DFT results

## 4H-SiC, C_Si-Cl_C, 4H polytype, charge +2, spin 1/2, on the hexagonal site of Si and the quasi-cubic site of C, about Cs symmetry, nucleus: Si with 4 C at 1.87 to 1.91 Å, 2.61 Å from the atom with the most spin, mean of 2 alike
r²SCAN on HSE06 geometries results
remark: the isotropic part lacks core polarization
A_iso(²⁹Si): -58.8 MHz
b(²⁹Si) (A∥ = a + 2b): -3.58 MHz